r²SCAN predicts that Hf3Ta5C6N3 in P-31m has a net magnetic moment μ of 0.00 μB per atom.
HSE gives Mg3(BO3)2 in Pnnm a net magnetic moment μ of 0.00 μB per atom.
r²SCAN predicts that NbMo₄As₄ in I4/m, No. 87 has a net magnetic moment μ of 0.00 μB per atom.
HSEsol gives Cu₁₆Hg₈ThSi₇Te₃₂ in P4̄2m, No. 111 a net magnetic moment μ of 0.00 μB per atom.
r²SCAN+rVV10 predicts that TlSbO₂ in Pbcm, No. 57 has a net magnetic moment μ of 0.00 μB per atom.
r²SCAN predicts that KZr₂N₂Se₂ in R3̄m, No. 166 has a net magnetic moment μ of 0.00 μB per atom.
GGA-PBEsol predicts that Y₃O₂ in P6₃/mmc, No. 194 has a net magnetic moment μ of 0.00 μB per atom.
r²SCAN predicts that Zr₃TlC₂ in P6₃/mmc, No. 194 has a net magnetic moment μ of 0.00 μB per atom.
r²SCAN gives SnV₂Br₆ in P2/m, No. 10 a net magnetic moment μ of 0.00 μB per atom.
r²SCAN predicts that TlAuS₂ in P42₁2, No. 90 has a net magnetic moment μ of 0.00 μB per atom.
r²SCAN gives Ra₄TiO₆ in C2/m, No. 12 a net magnetic moment μ of 0.00 μB per atom.
r²SCAN+rVV10 gives InGa₂Sb₃ in Cc, No. 9 a net magnetic moment μ of 0.00 μB per atom.